DFT results

* LaIr2SnSb [P4/nmm]: PBEsol lowest q = 0 optical phonon frequency ν_opt (minus sign if imaginary) 42.94 cm⁻¹
* TiCo6Sn6 [P6/mmm]: SevenNet-0 (machine-learned potential) lowest q = 0 optical phonon frequency ν_opt (minus sign if imaginary) -60.55 cm⁻¹
* ScTi2N3 [Immm]: PBEsol lowest q = 0 optical phonon frequency ν_opt (minus sign if imaginary) 225.2 cm⁻¹
* MnIrCoAl [F-43m]: r²SCAN lowest q = 0 optical phonon frequency ν_opt (minus sign if imaginary) 185.6 cm⁻¹
* BaPdBiSb [Cmcm]: PBEsol lowest q = 0 optical phonon frequency ν_opt (minus sign if imaginary) 40.75 cm⁻¹
* VCoPtPd [I-4m2]: SevenNet-l3i5 (machine-learned potential) lowest q = 0 optical phonon frequency ν_opt (minus sign if imaginary) 102.2 cm⁻¹
* Sr3NiAu [C2/m]: PBEsol lowest q = 0 optical phonon frequency ν_opt (minus sign if imaginary) 18.18 cm⁻¹
* Sc3RuAl3Sn2 [P-62m]: PBEsol lowest q = 0 optical phonon frequency ν_opt (minus sign if imaginary) 115.4 cm⁻¹